Compound  Space group  Theory  Remark  Total magnetic moment per atom [μ_B/atom]
hexagonal Ag1 Pr5 Sn3  P6₃/mcm, #193  r²SCAN+rVV10  4f moments left out  0.21